Relaxed structures from a DFT study of Ru on Zn's site in MgZnO2 (Pmc21)

They can include metastable forms and reference structures, such as a clean host or a free molecule. Learned potentials proposed many of the starting structures, and made any amorphous part.

A periodic cell (Mg40O80RuZn39, charge +3, atomic moments summing to 0.9 μB), relaxed in r2SCAN:
160
Lattice="13.0582 0 0 6.5291 5.614 -10.3053 6.5291 11.228 5.1527" pbc="T T T"
O 8.161 7.464 -9.412
Mg 6.526 4.529 -7.794
Mg 9.797 4.528 -7.793
Zn 11.602 7.552 -7.788
Zn 17.775 7.551 -7.785
Mg 9.895 10.359 -7.772
Mg 19.484 10.359 -7.773
Mg 13.061 4.635 -7.727
Mg 16.316 4.638 -7.724
Zn 14.685 7.468 -7.711
Mg 13.079 10.283 -7.711
Mg 16.299 10.281 -7.707
Ru 8.162 7.522 -7.394
O 21.219 9.325 -7.278
O 6.597 6.53 -7.196
O 9.725 6.53 -7.196
O 13.049 6.507 -7.092
O 16.325 6.51 -7.091
O 14.688 9.344 -7.126
O 11.418 9.358 -7.131
O 17.961 9.358 -7.129
O 13.062 12.157 -7.149
O 16.313 12.156 -7.147
O 19.589 12.156 -7.106
O 22.844 12.157 -7.105
O 8.16 7.51 -5.277
Zn 14.685 3.741 -5.152
Mg 13.065 12.204 -5.164
Mg 16.317 12.202 -5.162
Zn 14.692 14.948 -5.209
Zn 17.964 14.981 -5.173
Zn 24.469 14.982 -5.17
Zn 4.878 3.725 -5.125
Zn 8.157 3.708 -5.149
Zn 11.437 3.723 -5.124
Mg 6.467 6.526 -5.099
Mg 9.854 6.527 -5.099
Mg 13.073 6.552 -5.114
Mg 16.306 6.555 -5.113
Zn 11.466 9.366 -5.129
Zn 14.689 9.361 -5.131
Zn 17.922 9.365 -5.129
Mg 19.578 12.219 -5.134
Mg 22.862 12.217 -5.133
Zn 21.219 14.974 -5.139
Zn 8.162 9.435 -4.9
O 6.536 4.689 -4.552
O 9.781 4.69 -4.553
O 11.428 7.48 -4.57
O 14.688 7.482 -4.558
O 17.953 7.479 -4.57
O 16.321 10.328 -4.55
O 11.44 13.107 -4.557
O 14.691 13.1 -4.56
O 17.942 13.107 -4.557
O 21.221 13.088 -4.552
O 13.072 15.919 -4.572
O 16.308 15.921 -4.57
O 13.058 4.685 -4.528
O 16.316 4.685 -4.53
O 9.809 10.313 -4.549
O 13.062 10.331 -4.548
O 19.574 10.315 -4.547
O 19.581 15.926 -4.539
O 22.855 15.927 -4.536
Zn 4.89 1.853 -2.56
Zn 8.163 1.86 -2.569
Zn 11.435 1.852 -2.563
Zn 14.692 1.854 -2.601
Mg 6.527 4.621 -2.578
Mg 9.794 4.622 -2.579
Mg 13.067 4.634 -2.563
Mg 16.311 4.637 -2.564
Zn 11.467 7.491 -2.563
Zn 14.688 7.494 -2.57
Zn 17.921 7.492 -2.564
Mg 13.068 10.285 -2.565
Mg 16.315 10.284 -2.567
Zn 11.437 13.1 -2.567
Zn 14.695 13.067 -2.572
Zn 17.959 13.098 -2.566
Zn 21.227 13.104 -2.565
Mg 9.833 10.299 -2.549
Mg 19.552 10.299 -2.548
Zn 8.166 7.481 -2.137
O 8.164 9.384 -2.052
O 4.891 3.745 -1.983
O 8.161 3.749 -1.974
O 11.428 3.743 -1.985
O 6.521 6.517 -2
O 9.808 6.516 -1.999
O 13.066 6.511 -1.98
O 16.317 6.515 -1.982
O 11.437 9.36 -1.988
O 14.691 9.367 -1.987
O 17.947 9.361 -1.987
O 9.803 12.16 -1.973
O 13.059 12.155 -1.961
O 16.331 12.154 -1.963
O 19.59 12.159 -1.973
O 11.426 14.994 -1.965
O 14.69 14.98 -1.984
O 17.954 14.991 -1.964
O 21.218 14.981 -1.978
O 14.69 3.715 -1.934
Mg 6.54 0.94 -0.016
Mg 9.781 0.941 -0.014
Mg 13.055 0.95 0.039
Mg 3.266 0.95 0.039
Zn 4.906 3.742 -0.018
Zn 8.165 3.733 0.009
Zn 11.414 3.742 -0.02
Zn 14.69 3.764 0.012
Mg 6.487 6.537 0.021
Mg 9.836 6.537 0.023
Mg 13.071 6.579 -0.014
Mg 16.309 6.58 -0.016
Zn 8.161 9.412 0.042
Zn 11.442 9.358 0.013
Zn 14.693 9.358 0.005
Zn 17.938 9.357 0.015
Mg 9.802 12.196 -0.005
Mg 13.059 12.178 0.014
Mg 16.324 12.179 0.012
Mg 19.583 12.194 -0.005
O 8.161 7.469 0.476
O 4.897 1.856 0.597
O 8.16 1.851 0.615
O 11.424 1.857 0.599
O 3.262 4.688 0.599
O 6.523 4.676 0.623
O 9.8 4.677 0.627
O 13.06 4.686 0.598
O 11.441 7.466 0.589
O 14.69 7.468 0.598
O 17.94 7.466 0.59
O 9.801 10.319 0.593
O 13.063 10.305 0.603
O 16.319 10.307 0.604
O 19.58 10.318 0.595
O 11.427 13.084 0.608
O 14.692 13.082 0.598
O 17.957 13.082 0.606
O 21.22 13.085 0.587
Zn 8.158 7.487 2.519
Zn 4.897 7.511 2.581
Zn 11.419 7.509 2.58
Zn 14.687 7.512 2.582
Mg 9.798 10.294 2.577
Mg 13.065 10.276 2.572
Mg 16.313 10.277 2.572
Mg 19.58 10.295 2.579
O 8.16 9.361 3.113
O 11.425 9.381 3.155
O 14.689 9.375 3.18
O 17.952 9.382 3.156
O 13.056 12.146 3.18
O 16.326 12.147 3.181
O 9.773 12.158 3.233
O 19.609 12.159 3.233

A periodic cell (Mg40O80RuZn39, atomic moments summing to 3.7 μB), relaxed in r2SCAN:
160
Lattice="13.0582 0 0 6.5291 5.614 -10.3053 6.5291 11.228 5.1527" pbc="T T T"
Zn 11.517 7.514 -7.752
Zn 17.864 7.516 -7.752
Mg 6.499 4.618 -7.737
Mg 9.824 4.619 -7.738
Mg 13.065 4.651 -7.731
Mg 16.317 4.65 -7.729
Zn 14.692 7.496 -7.738
Mg 9.8 10.282 -7.736
Mg 13.064 10.291 -7.732
Mg 16.316 10.292 -7.732
Mg 19.581 10.282 -7.736
Ru 8.161 7.283 -7.575
O 6.321 6.469 -7.073
O 10.001 6.469 -7.073
O 13.094 6.522 -7.122
O 16.288 6.521 -7.122
O 11.437 9.379 -7.141
O 14.69 9.376 -7.144
O 17.942 9.38 -7.141
O 21.219 9.451 -7.115
O 13.058 12.156 -7.125
O 16.313 12.157 -7.125
O 19.574 12.154 -7.128
O 22.857 12.154 -7.127
Zn 4.886 3.737 -5.155
Zn 8.163 3.75 -5.152
Zn 11.437 3.742 -5.157
Zn 14.691 3.744 -5.153
Mg 13.066 6.571 -5.152
Mg 16.315 6.57 -5.152
Mg 13.06 12.191 -5.152
Mg 16.319 12.192 -5.152
Mg 19.587 12.175 -5.156
Mg 22.851 12.175 -5.155
Zn 14.686 14.982 -5.155
Zn 17.958 14.967 -5.158
Zn 21.217 14.964 -5.15
Zn 24.475 14.968 -5.158
Mg 6.491 6.55 -5.102
Mg 9.831 6.551 -5.102
Zn 8.158 9.364 -5.145
Zn 11.426 9.36 -5.146
Zn 14.687 9.361 -5.149
Zn 17.947 9.361 -5.146
O 13.059 4.7 -4.551
O 16.323 4.699 -4.55
O 8.161 7.454 -4.585
O 14.69 7.482 -4.561
O 11.423 13.086 -4.566
O 14.69 13.1 -4.559
O 17.957 13.085 -4.565
O 21.219 13.08 -4.564
O 13.047 15.922 -4.552
O 16.329 15.921 -4.553
O 19.587 15.923 -4.552
O 22.848 15.923 -4.551
O 6.523 4.677 -4.538
O 9.8 4.678 -4.537
O 11.445 7.485 -4.545
O 17.935 7.485 -4.546
O 9.798 10.305 -4.538
O 13.059 10.318 -4.55
O 16.317 10.319 -4.55
O 19.578 10.305 -4.538
Zn 4.904 1.868 -2.581
Zn 8.167 1.869 -2.582
Zn 11.43 1.869 -2.581
Zn 14.694 1.872 -2.562
Mg 6.528 4.645 -2.57
Mg 9.796 4.646 -2.568
Mg 13.06 4.658 -2.577
Mg 16.321 4.659 -2.577
Zn 8.158 7.475 -2.583
Zn 11.438 7.49 -2.561
Zn 14.686 7.486 -2.575
Zn 17.939 7.489 -2.562
Mg 9.794 10.261 -2.57
Mg 13.062 10.273 -2.577
Mg 16.321 10.273 -2.577
Mg 19.588 10.261 -2.57
Zn 11.418 13.068 -2.576
Zn 14.696 13.098 -2.568
Zn 17.971 13.071 -2.575
Zn 21.224 13.085 -2.571
O 4.894 3.749 -1.99
O 8.162 3.749 -1.986
O 11.43 3.75 -1.989
O 14.691 3.76 -1.998
O 6.524 6.526 -1.988
O 9.795 6.528 -1.988
O 13.061 6.529 -1.969
O 16.316 6.53 -1.969
O 8.162 9.35 -1.992
O 11.432 9.37 -1.983
O 14.692 9.368 -1.987
O 17.951 9.369 -1.983
O 9.789 12.127 -1.965
O 13.065 12.144 -1.974
O 16.324 12.144 -1.973
O 19.597 12.128 -1.966
O 11.406 14.946 -1.99
O 17.975 14.949 -1.991
O 14.691 14.993 -1.99
O 21.22 14.967 -1.989
Mg 6.537 0.949 -0.013
Mg 9.79 0.949 -0.013
Mg 3.274 0.95 -0.02
Mg 13.053 0.951 -0.02
Zn 4.897 3.749 -0.003
Zn 8.166 3.747 0.002
Zn 11.433 3.749 -0.002
Zn 14.696 3.746 0.003
Mg 6.529 6.571 -0.011
Mg 9.795 6.572 -0.011
Mg 13.062 6.571 0.001
Mg 16.322 6.572 0.002
Zn 8.168 9.356 0
Zn 11.434 9.36 0.006
Zn 14.697 9.358 0.003
Zn 17.959 9.36 0.006
Mg 9.793 12.18 0.007
Mg 13.062 12.183 -0.002
Mg 16.327 12.184 -0.001
Mg 19.595 12.181 0.005
O 1.635 1.859 0.5
O 4.908 1.862 0.574
O 8.163 1.863 0.579
O 11.419 1.861 0.575
O 3.273 4.702 0.599
O 6.533 4.701 0.599
O 9.797 4.702 0.6
O 13.058 4.701 0.599
O 8.162 7.471 0.581
O 11.425 7.475 0.582
O 14.692 7.477 0.591
O 17.959 7.475 0.582
O 9.797 10.304 0.6
O 13.065 10.311 0.602
O 16.326 10.312 0.602
O 19.594 10.305 0.599
O 11.43 13.083 0.584
O 14.694 13.092 0.58
O 17.959 13.086 0.583
O 21.223 13.09 0.594
Zn 4.895 7.487 2.574
Zn 8.155 7.492 2.572
Zn 11.418 7.487 2.574
Zn 14.686 7.478 2.581
Mg 6.528 10.27 2.569
Mg 9.795 10.269 2.57
Mg 13.061 10.269 2.573
Mg 16.321 10.269 2.573
O 8.161 9.372 3.162
O 11.427 9.369 3.159
O 14.691 9.364 3.165
O 17.954 9.369 3.159
O 9.806 12.139 3.162
O 13.066 12.142 3.17
O 16.324 12.142 3.17
O 19.582 12.138 3.163

A periodic cell (Mg16O32RuZn15, atomic moments summing to 3.7 μB), relaxed in r2SCAN with forces of up to 0.20 eV/Å left:
64
Lattice="-6.5291 5.614 5.1527 -6.5291 5.614 -5.1527 -6.5291 -5.614 5.1527" pbc="T T T"
Mg -6.534 4.631 -2.572
Mg -9.784 4.658 -2.553
O -8.169 3.733 -1.976
O -4.896 3.74 -1.988
O -9.804 6.526 -1.959
Mg -9.742 0.884 -0.059
Mg -6.526 0.952 0.012
Mg -3.268 0.951 0.011
Zn -11.427 3.739 -0.018
Zn -8.166 3.731 0.006
Zn -4.897 3.734 -0.004
Mg -13.057 6.559 0.007
Mg -9.795 6.559 0.007
Zn -11.426 9.348 0.006
O -11.427 1.76 0.349
O -8.169 1.846 0.586
O -4.897 1.854 0.594
O -13.047 4.679 0.619
O -9.805 4.679 0.617
O -6.531 4.67 0.599
O -11.426 7.462 0.594
O -13.067 10.275 0.608
Ru -11.423 2.085 2.411
Mg -9.787 -0.981 2.583
Mg -6.538 -0.956 2.599
Zn -14.696 1.854 2.58
Zn -8.155 1.854 2.58
Zn -4.896 1.857 2.582
Mg -6.527 4.624 2.562
Mg -13.084 4.699 2.596
Mg -9.765 4.7 2.594
Zn -14.695 7.48 2.567
Zn -11.426 7.478 2.581
O -4.897 -1.871 3.149
O -16.306 6.494 3.138
O -8.152 -1.883 3.175
O -13.124 0.865 3.202
O -9.724 0.865 3.206
O -6.516 0.912 3.193
O -14.687 3.741 3.168
O -8.163 3.742 3.168
O -4.896 3.738 3.17
O -13.067 6.556 3.194
O -9.785 6.556 3.193
O -11.424 3.944 3.323
Mg -6.584 -4.73 5.096
Zn -8.156 -1.883 5.157
Mg -13.051 0.933 5.16
Mg -9.798 0.933 5.164
Zn -14.677 3.721 5.158
Zn -8.174 3.722 5.158
Zn -11.425 3.755 5.286
O -8.156 -3.767 5.739
O -14.688 1.842 5.737
O -8.163 1.843 5.739
O -9.791 -0.946 5.752
O -11.425 1.849 5.76
O -16.312 4.661 5.761
O -13.08 4.703 5.789
O -9.772 4.702 5.79
Mg -9.795 -0.991 7.714
Zn -14.685 1.865 7.719
Zn -11.427 1.84 7.761
O -13.075 0.88 8.293

A periodic cell (Mg16O32RuZn15, charge +1, atomic moments summing to 0.9 μB), relaxed in r2SCAN with forces of up to 0.17 eV/Å left:
64
Lattice="-6.5291 5.614 5.1527 -6.5291 5.614 -5.1527 -6.5291 -5.614 5.1527" pbc="T T T"
Mg -6.517 4.561 -2.623
Mg -9.781 4.66 -2.549
O -8.158 3.743 -1.981
O -4.89 3.719 -1.978
O -9.781 6.536 -1.972
Mg -13.028 0.962 0.041
Mg -9.812 0.961 0.039
Mg -6.538 0.96 0.006
Mg -3.246 0.962 0.006
Zn -8.148 3.736 0.003
Zn -4.891 3.732 0.01
Zn -11.421 3.755 0.01
Mg -13.05 6.588 -0.005
Mg -9.791 6.585 -0.005
Zn -11.419 9.334 -0.008
O -4.892 1.845 0.582
O -8.176 1.857 0.593
O -13.058 4.706 0.569
O -9.783 4.704 0.57
O -6.522 4.67 0.644
O -11.419 7.466 0.605
O -13.048 10.299 0.571
O -11.419 1.9 0.8
Mg -9.794 -1.052 2.53
Mg -13.106 4.728 2.526
Mg -9.736 4.727 2.527
Mg -6.529 -0.954 2.603
Zn -14.704 1.865 2.561
Zn -8.14 1.865 2.561
Zn -4.894 1.859 2.562
Mg -16.321 4.641 2.618
Mg -6.52 4.64 2.618
Zn -14.708 7.484 2.587
Zn -11.417 7.455 2.593
Ru -11.418 1.945 2.897
O -11.421 3.932 3.149
O -8.153 -1.871 3.17
O -4.891 -1.896 3.154
O -13.06 0.808 3.171
O -9.78 0.806 3.175
O -6.533 0.922 3.181
O -14.658 3.734 3.164
O -8.183 3.734 3.165
O -4.891 3.726 3.169
O -16.36 6.542 3.186
O -13.077 6.554 3.188
O -9.758 6.553 3.188
Zn -8.166 -1.874 5.154
Mg -13.092 0.893 5.168
Mg -9.746 0.892 5.17
Zn -14.674 3.739 5.155
Zn -8.168 3.742 5.156
Zn -11.418 3.856 5.199
O -11.419 1.88 5.483
O -8.137 -3.754 5.744
O -14.676 1.854 5.744
O -8.164 1.856 5.745
O -16.321 4.685 5.724
O -9.789 -0.944 5.798
O -13.067 4.705 5.782
O -9.774 4.708 5.784
Zn -14.656 1.871 7.74
Zn -11.421 1.868 7.659
O -13.008 0.927 8.34

A periodic cell (Mg40O80RuZn39, charge +1, atomic moments summing to 0.9 μB), relaxed in r2SCAN with forces of up to 0.12 eV/Å left:
160
Lattice="13.0582 0 0 6.5291 5.614 -10.3053 6.5291 11.228 5.1527" pbc="T T T"
Mg 6.531 4.554 -7.764
Mg 9.789 4.552 -7.763
Mg 13.06 10.269 -7.75
Mg 9.843 10.359 -7.771
Mg 19.531 10.358 -7.77
Mg 13.054 4.644 -7.741
Mg 16.323 4.645 -7.741
Zn 11.448 7.486 -7.741
Zn 14.687 7.473 -7.734
Zn 17.928 7.482 -7.739
Mg 16.317 10.268 -7.749
Ru 8.16 7.557 -7.407
O 11.407 9.361 -7.16
O 14.688 9.357 -7.158
O 17.968 9.359 -7.159
O 21.216 9.541 -7.168
O 13.059 12.14 -7.153
O 16.32 12.141 -7.153
O 6.525 6.428 -7.139
O 9.796 6.426 -7.139
O 13.046 6.519 -7.129
O 16.328 6.519 -7.128
O 19.568 12.198 -7.142
O 22.867 12.2 -7.144
Zn 4.882 3.715 -5.152
Zn 8.16 3.701 -5.162
Zn 11.439 3.711 -5.153
Zn 14.691 3.743 -5.164
Mg 13.064 6.555 -5.154
Mg 16.314 6.556 -5.152
Zn 11.431 9.358 -5.16
Zn 14.687 9.357 -5.161
Zn 17.944 9.358 -5.159
Mg 13.058 12.18 -5.18
Mg 16.32 12.18 -5.179
Mg 19.574 12.22 -5.172
Mg 22.862 12.221 -5.173
Zn 14.692 14.944 -5.192
Zn 17.948 14.979 -5.176
Zn 21.214 14.985 -5.166
Zn 24.483 14.98 -5.176
Mg 6.487 6.507 -5.138
Mg 9.834 6.505 -5.139
Zn 8.159 9.477 -5.121
O 8.161 7.498 -4.837
O 6.531 4.654 -4.553
O 9.792 4.652 -4.554
O 11.426 7.47 -4.594
O 14.688 7.473 -4.581
O 17.952 7.471 -4.593
O 9.814 10.341 -4.565
O 13.055 10.309 -4.566
O 16.321 10.309 -4.565
O 19.563 10.341 -4.565
O 11.44 13.1 -4.576
O 14.689 13.073 -4.579
O 17.939 13.1 -4.576
O 21.218 13.097 -4.582
O 13.072 15.911 -4.565
O 16.307 15.913 -4.563
O 19.577 15.923 -4.558
O 22.855 15.923 -4.558
O 13.059 4.684 -4.548
O 16.321 4.686 -4.546
Zn 8.162 7.485 -2.673
Zn 8.164 1.85 -2.574
Zn 4.882 1.853 -2.557
Zn 11.443 1.853 -2.562
Zn 14.693 1.873 -2.585
Mg 6.529 4.621 -2.585
Mg 9.793 4.621 -2.586
Mg 13.064 4.644 -2.574
Mg 16.316 4.646 -2.572
Zn 11.433 7.482 -2.597
Zn 14.688 7.482 -2.592
Zn 17.947 7.483 -2.594
Mg 9.803 10.28 -2.591
Mg 13.058 10.262 -2.591
Mg 16.322 10.263 -2.591
Mg 19.578 10.28 -2.591
Zn 14.687 13.044 -2.591
Zn 11.422 13.072 -2.589
Zn 17.958 13.072 -2.588
Zn 21.221 13.102 -2.594
O 6.552 6.527 -2.061
O 9.771 6.526 -2.061
O 8.162 9.346 -2.064
O 4.89 3.743 -1.99
O 8.161 3.734 -1.99
O 11.431 3.742 -1.991
O 13.055 6.526 -1.999
O 16.324 6.528 -1.999
O 11.423 9.358 -2.011
O 14.69 9.36 -2.006
O 17.958 9.36 -2.01
O 9.785 12.142 -1.983
O 13.048 12.126 -1.975
O 16.33 12.128 -1.976
O 19.597 12.142 -1.983
O 14.688 14.925 -1.993
O 11.413 14.954 -1.988
O 17.965 14.953 -1.988
O 21.218 14.98 -1.996
O 14.69 3.739 -1.946
Mg 6.537 6.567 -0.063
Mg 9.789 6.567 -0.063
Mg 6.525 0.953 -0.005
Mg 9.798 0.952 -0.005
Zn 4.901 3.745 -0.006
Zn 8.164 3.74 -0.003
Zn 11.423 3.744 -0.008
Zn 14.689 3.765 0.034
Mg 13.056 6.59 -0.031
Mg 16.326 6.589 -0.03
Zn 8.166 9.352 -0.041
Zn 11.423 9.367 -0.017
Zn 14.694 9.368 -0.015
Zn 17.965 9.367 -0.015
Mg 9.789 12.181 -0.014
Mg 13.052 12.172 -0.001
Mg 16.33 12.171 -0.002
Mg 19.597 12.18 -0.014
Mg 3.244 0.959 0.061
Mg 13.078 0.958 0.06
O 8.163 7.471 0.533
O 11.41 7.474 0.546
O 17.973 7.474 0.546
O 4.89 1.862 0.595
O 8.162 1.856 0.586
O 11.433 1.861 0.596
O 3.274 4.716 0.58
O 6.53 4.705 0.58
O 9.795 4.705 0.58
O 13.047 4.717 0.58
O 14.691 7.479 0.565
O 9.783 10.309 0.586
O 13.055 10.299 0.592
O 16.331 10.299 0.593
O 19.605 10.309 0.586
O 11.417 13.068 0.601
O 14.692 13.058 0.59
O 17.967 13.065 0.598
O 21.222 13.089 0.588
O 1.632 1.903 0.823
Zn 4.923 7.511 2.538
Zn 8.16 7.474 2.526
Zn 11.399 7.51 2.539
Zn 14.687 7.508 2.553
Mg 6.543 10.291 2.569
Mg 9.783 10.29 2.568
Mg 13.055 10.275 2.564
Mg 16.327 10.274 2.565
O 8.163 9.352 3.132
O 11.414 9.382 3.142
O 17.968 9.382 3.142
O 14.69 9.382 3.152
O 13.052 12.141 3.179
O 16.332 12.141 3.179
O 9.769 12.152 3.234
O 19.614 12.154 3.233

A periodic cell (Mg16O32RuZn15, charge +3, net moment 1 μB), relaxed in HSE06 with forces of up to 0.17 eV/Å left:
64
Lattice="-6.5291 5.614 5.1527 -6.5291 5.614 -5.1527 -6.5291 -5.614 5.1527" pbc="T T T"
Mg -6.518 4.53 -2.645
Mg -9.774 4.668 -2.555
O -4.898 3.748 -1.963
O -8.154 3.76 -1.989
O -9.787 6.527 -1.958
Mg -6.52 0.956 -0.011
Mg -3.277 0.956 -0.012
Zn -8.14 3.746 -0.016
Zn -4.898 3.726 0.029
Zn -11.427 3.8 0.032
Mg -13.051 6.589 0.011
Mg -9.804 6.589 0.011
Zn -11.427 9.331 -0.027
Mg -13.084 0.938 0.079
Mg -9.771 0.939 0.079
O -4.898 1.847 0.598
O -8.152 1.866 0.583
O -13.067 4.689 0.571
O -9.788 4.69 0.571
O -6.527 4.704 0.623
O -11.428 7.476 0.607
O -13.059 10.291 0.577
O -11.428 1.852 0.878
Mg -9.808 -1.083 2.508
Zn -14.866 1.955 2.503
Zn -7.99 1.955 2.504
Mg -13.17 4.735 2.505
Mg -9.685 4.734 2.504
Mg -6.552 -0.946 2.597
Zn -4.899 1.862 2.572
Mg -16.344 4.664 2.604
Mg -6.511 4.663 2.603
Zn -14.688 7.496 2.59
Zn -11.427 7.479 2.582
Ru -11.428 1.904 2.894
O -11.427 3.682 2.989
O -12.971 0.926 3.068
O -9.883 0.927 3.068
O -8.172 -1.854 3.164
O -4.899 -1.871 3.165
O -6.539 0.913 3.195
O -4.898 3.735 3.157
O -14.684 3.751 3.168
O -8.171 3.751 3.168
O -13.063 6.532 3.176
O -9.792 6.531 3.176
O -16.34 6.551 3.221
O -11.428 1.889 4.977
Zn -8.187 -1.868 5.137
Mg -13.123 0.909 5.17
Mg -9.732 0.91 5.168
Zn -14.695 3.732 5.155
Zn -8.16 3.732 5.155
Zn -11.428 3.817 5.34
O -8.174 -3.748 5.736
O -16.325 4.678 5.73
O -9.799 -0.91 5.776
O -14.68 1.857 5.752
O -8.176 1.857 5.752
O -13.059 4.685 5.759
O -9.796 4.685 5.759
Zn -14.696 1.882 7.743
Zn -11.427 1.868 8.057
O -13.044 0.937 8.373

A periodic cell (Mg16O32RuZn15, charge +1, net moment 1 μB), relaxed in HSE06:
64
Lattice="-6.5291 5.614 5.1527 -6.5291 5.614 -5.1527 -6.5291 -5.614 5.1527" pbc="T T T"
Mg -6.521 4.561 -2.619
Mg -9.785 4.666 -2.546
O -8.166 3.739 -1.981
O -4.897 3.717 -1.971
O -9.782 6.539 -1.967
Mg -6.542 0.962 0.006
Mg -3.252 0.962 0.006
Zn -8.151 3.736 0.002
Zn -4.897 3.73 0.017
Mg -13.056 6.584 0.002
Mg -9.795 6.585 0.002
Zn -11.426 9.329 -0.01
Mg -13.031 0.955 0.075
Mg -9.819 0.954 0.074
Zn -11.426 3.743 0.055
O -4.897 1.845 0.588
O -8.177 1.859 0.594
O -13.067 4.702 0.572
O -9.785 4.702 0.572
O -6.527 4.677 0.64
O -11.426 7.464 0.609
O -13.058 10.286 0.574
O -11.425 1.89 0.825
Mg -9.8 -1.056 2.533
Mg -13.108 4.72 2.531
Mg -9.746 4.72 2.532
Mg -6.537 -0.949 2.607
Zn -14.707 1.868 2.56
Zn -8.144 1.867 2.561
Zn -4.896 1.856 2.568
Mg -16.326 4.641 2.614
Mg -6.527 4.641 2.614
Zn -14.713 7.482 2.586
Zn -11.426 7.453 2.595
Ru -11.424 1.937 2.944
O -13.054 0.814 3.146
O -9.794 0.81 3.147
O -11.428 3.914 3.14
O -8.156 -1.877 3.171
O -4.896 -1.885 3.171
O -6.539 0.925 3.186
O -14.667 3.736 3.165
O -8.186 3.735 3.165
O -4.897 3.728 3.168
O -16.361 6.538 3.203
O -13.085 6.55 3.187
O -9.766 6.549 3.187
Mg -13.097 0.895 5.146
Mg -9.752 0.894 5.146
Zn -8.172 -1.878 5.154
Zn -14.671 3.735 5.154
Zn -8.18 3.735 5.154
Zn -11.426 3.865 5.19
O -11.424 1.894 5.281
O -8.145 -3.755 5.747
O -14.675 1.852 5.747
O -8.176 1.852 5.748
O -16.323 4.671 5.727
O -9.796 -0.938 5.793
O -13.072 4.709 5.787
O -9.78 4.709 5.786
Zn -14.667 1.867 7.738
Zn -11.425 1.874 7.816
O -13.018 0.924 8.356

A periodic cell (Mg16O32RuZn15, net moment 4 μB), relaxed in HSE06:
64
Lattice="-6.5291 5.614 5.1527 -6.5291 5.614 -5.1527 -6.5291 -5.614 5.1527" pbc="T T T"
Mg -6.546 4.639 -2.585
Mg -9.793 4.674 -2.573
O -8.18 3.749 -1.982
O -4.905 3.748 -1.993
O -9.81 6.541 -1.974
Mg -9.788 0.949 -0.035
Mg -13.058 0.951 0.006
Mg -6.535 0.957 -0.004
Mg -3.264 0.962 -0.004
Zn -8.172 3.749 0.002
Zn -4.905 3.742 -0.006
Zn -11.427 3.757 -0.025
Mg -9.795 6.583 -0.007
Zn -11.438 9.357 0
O -11.417 1.87 0.477
O -8.168 1.86 0.583
O -4.902 1.858 0.577
O -13.067 4.706 0.581
O -9.801 4.711 0.596
O -6.535 4.683 0.613
O -11.426 7.478 0.594
O -13.07 10.3 0.595
Mg -13.114 4.711 2.549
Mg -9.778 -1.03 2.552
Mg -6.538 -0.947 2.587
Zn -14.704 1.866 2.568
Zn -8.128 1.869 2.562
Zn -4.895 1.869 2.562
Mg -6.537 4.648 2.582
Mg -9.787 4.705 2.565
Zn -14.702 7.499 2.574
Zn -11.435 7.476 2.579
Ru -11.306 1.925 2.699
O -4.898 -1.855 3.134
O -16.322 6.519 3.142
O -8.143 -1.891 3.164
O -9.652 0.785 3.238
O -13.159 0.857 3.207
O -6.513 0.924 3.177
O -8.184 3.746 3.157
O -4.911 3.742 3.168
O -14.697 3.75 3.162
O -11.467 3.937 3.204
O -13.08 6.56 3.18
O -9.787 6.558 3.178
Zn -8.166 -1.88 5.146
Mg -6.526 0.968 5.144
Zn -14.685 3.739 5.145
Zn -8.176 3.745 5.148
Mg -13.068 0.94 5.159
Mg -9.768 0.922 5.21
Zn -11.436 3.775 5.203
O -8.162 -3.756 5.737
O -14.691 1.864 5.742
O -11.42 1.864 5.72
O -8.152 1.869 5.744
O -16.326 4.691 5.737
O -9.799 -0.95 5.775
O -13.078 4.707 5.77
O -9.791 4.708 5.761
Mg -9.809 -0.977 7.74
Zn -14.672 1.856 7.726
Zn -11.434 1.868 7.736
O -13.056 0.901 8.326

A periodic cell (Mg16O32RuZn15, charge -1, net moment 3 μB), relaxed in HSE06 with forces of up to 0.10 eV/Å left:
64
Lattice="-6.5291 5.614 5.1527 -6.5291 5.614 -5.1527 -6.5291 -5.614 5.1527" pbc="T T T"
Mg -6.525 4.69 -2.569
O -4.909 3.708 -1.994
O -8.171 3.765 -1.998
O -9.85 6.551 -1.983
Mg -6.516 0.935 -0.021
Mg -3.283 0.937 -0.034
Mg -13.095 0.954 0.04
Mg -9.801 1.003 0.006
Zn -4.903 3.746 -0.006
Zn -11.435 3.78 -0.004
Zn -8.157 3.779 -0.015
Mg -9.794 6.59 -0.017
Zn -11.447 9.372 0.007
O -11.476 1.896 0.448
O -8.117 1.881 0.513
O -4.901 1.857 0.564
O -13.095 4.723 0.567
O -9.792 4.727 0.575
O -6.518 4.721 0.595
O -11.438 7.48 0.573
O -13.069 10.304 0.612
Zn -8.189 1.927 2.515
Mg -13.105 4.658 2.542
Mg -9.787 -1.052 2.56
Mg -6.557 -0.935 2.59
Mg -3.268 -0.93 2.572
Ru -10.923 1.825 2.586
Zn -14.728 1.876 2.562
Zn -4.924 1.88 2.554
Mg -9.808 4.587 2.554
Mg -16.344 4.654 2.629
Mg -6.515 4.687 2.566
Zn -11.436 7.439 2.56
Zn -14.687 7.502 2.615
O -6.55 0.952 3.149
O -9.801 6.494 3.148
O -8.15 -1.926 3.153
O -4.908 -1.818 3.155
O -13.219 0.893 3.168
O -14.718 3.762 3.174
O -8.118 3.795 3.181
O -4.916 3.753 3.176
O -11.494 3.862 3.194
O -16.33 6.539 3.171
O -13.071 6.522 3.166
O -9.52 0.667 3.396
Zn -8.192 -1.871 5.136
Mg -13.046 0.984 5.084
Mg -6.557 0.983 5.12
Zn -11.446 3.731 5.147
Zn -14.685 3.747 5.152
Zn -8.171 3.749 5.157
Mg -9.784 0.924 5.305
O -8.211 -3.748 5.718
O -14.69 1.869 5.738
O -16.328 4.711 5.743
O -9.812 -0.964 5.826
O -11.432 1.865 5.793
O -8.155 1.885 5.786
O -13.073 4.698 5.775
O -9.808 4.694 5.753
Zn -14.687 1.817 7.719
Zn -11.454 1.899 7.787
O -13.065 0.913 8.357
